First-principles data

| formula | space group | theory | formation energy per atom [eV per atom] |
|---|---|---|---|
| Co3CuO5 | P3m1, No. 156 | r2SCAN+U | -0.96 |
| Ge2TeS6 | P21, No. 4 | r2SCAN+rVV10 | -0.22 |